Simulation summary

The reaction [C2H3O2]* + HfCp(OMe)3 → OMe* + [C2H3O2]Hf(C5H5)(OMe)2 (HfCp(OMe)3 = (cyclopentadienyl)trimethoxohafnium) at a full inhibitor layer of acetic acid (bound by AcOH + OH* → C2H3O2* + H2O; 3.4 per nm²), less one molecule per cell, on amorphous SiO2 with 4.1 OH per nm² (1.45 nm² cell) was studied in r2SCAN+rVV10 (remark: one patch of a glass that a learned potential made; the slab has a lower form), where its transition-state Bader charge of the reacting Si atom equals 3.33 e and its transition-state Bader charge of the reacting Hf atom equals 2.53 e.

The reaction N-[C2H6ClSi]* + Hf(NMe2)4 → N-Hf(NMe2)3* + [C2H6ClSi]NMe2 (Hf(NMe2)4 = tetrakis(dimethylamido)hafnium) at a full inhibitor layer of dichlorodimethylsilane (bound by SiMe2Cl2 + H* → SiC2H6Cl* + HCl; 2.6 per nm²), less one molecule per cell, on a-Si₃N₄ slab terminated by NH₂ (4.3 nm⁻²) and NH (4.3 nm⁻²) (1.16 nm² cell) was studied in r2SCAN+rVV10 (remark: an unconfirmed saddle; one patch of a glass that a learned potential made; the slab has a lower form), where its transition-state Bader charge of the reacting Si atom equals 2.95 e and its transition-state Bader charge of the reacting Hf atom equals 2.43 e.